Computed values

Compound & Space group & Theory & Cell volume per atom [Å³ per atom] \\
\hline
NaCoNiAl3Si & P4/nmm, No. 129 & DFT-r2SCAN & 15 \\
ScTaC (scandium tantalum carbide) & Imma, No. 74 & DFT-r2SCAN & 15 \\
Mg6Cd2InSe9 (magnesium cadmium indium selenide) & P1, No. 1 & HSEsol & 26 \\
PbTcO3 (lead technetium oxide) & P31c, No. 159 & DFT-r2SCAN & 14 \\